First-principles data

At the DFT (PBEsol) level, a germanium-for-indium substitution (GeIn) in InAl3B2P6 in P1, no. 1 (1 in 4) shows a substitution energy of 0.31 eV.

According to DFT (r2SCAN), a tin-for-rhodium substitution (Sn_Rh) in VRh3 in Pm-3m, no. 221 (1 in 24) (remark: doubtful: the average over energy may be far from the value at the Fermi level itself, and can even change the other way) has a N(E) within ~0.4 eV of E_F of 0.720 states/eV per atom.